Calculated properties

| Compound | Case | Method | Remark | Tilt angle of the tails relative to the surface normal [°] |
|---|---|---|---|---|
| bare (100)-oriented ZrN surface | ordered monolayer of the thiol C8H18S (R-SH → RS* + ½ H2, R = octyl), 4.77 molecules per nm², 1 per cell | rev-vdW-DF2 | this kind of calculation missed its lab check; such tilts were far too large | 29 |